Calculated properties

* Si(100)-(2×1):H with one H bonded to each Si of every dimer, band of the N-C stretch of CH2 bonded to C and N (mixed with the rock of CH3 bonded to C; C-C stretch of CH3 bonded to C; the lower in wavenumber of 2 such; one mode per cell) at the reacting site after the step Si-H* + Hf(NEtMe)4 → Si-Hf(NEtMe)3* + HNEtMe, 1.2 nm² cell: rev-vdW-DF2 (remark: the product may have lower forms) avg. bond length (stretching bonds) 1.461 Å
* α-cristobalite SiO2(101) surface with 4.9 NH2/nm², band of the Si-N stretch of NH2 bonded to Si (mixed with the motion of the slab's own bonds; one mode per cell) at the reacting site before the step N-H* + SiMe3(NMe2) → N-SiMe3* + HNMe2, 1.6 nm² cell: r2SCAN+rVV10 (remark: one of several forms of this termination) avg. bond length (stretching bonds) 1.706 Å, bond-projected interatomic force constant in Cartesian coordinates 22.6 eV/Å², portion of the band attributable to the stated motion 71 %